Within a collision-limit estimate on ωB97M(2)//PBE0-D3(BJ), the gas-phase reaction Si(NMe2)2(OiPr)2 → Si(NMe2)(OiPr)2 + NMe2 (remark: not checked against measurements) is found to have a log10 k∞ (s⁻¹), upper bound, 200 °C of -27.1, a log10 k∞ (s⁻¹), upper bound, 300 °C of -18.8 and a log10 k∞ (s⁻¹), upper bound, 400 °C of -12.9.

the gas-phase dissociative electron attachment e⁻ + Ta(NtBu)H → Ta(NtBu)⁻ + H was studied in r2SCAN-D4//ωB97X-D3(BJ) (remark: not checked against measurements; a ground state's spin is unsure; lacks the spin-orbit correction), where its 0 K thermochemical threshold energy equals 2.18 eV.

The reaction SiCl2(g) + Cl* → SiCl3* (insertion in a surface bond) at a surface Si atom on Si(001)-(2×1):Cl at an in-plane strain of −1.5% (2.29 nm² surface cell) was studied in rev-vdW-DF2//r2SCAN+rVV10 (remark: not checked against measurements), where its Ea from the adsorbed state equals 0.41 eV, its apparent activation energy (TS relative to the separated reactants) equals 0.15 eV, its Ea,rev equals 1.35 eV and its overall energy barrier (largest rise from any state to a later one) equals 0.41 eV.

a Si vacancy near the interface of pseudomorphic Si0.5Ge0.5 on Si(001) (2.0 Å into the Si from interface 1, at a site bonded to 4 Si) was studied in DFT-HSE06 (remark: one site in one model; shallow levels aren't counted; a nearby site is lower; a lower state of another sort isn't counted), where its stable charge state at the VBM of Si₀.₅Ge₀.₅ equals 0.00 e and its favored charge state under n-type-limit conditions, EF = EC of Si₀.₅Ge₀.₅ equals -2 e.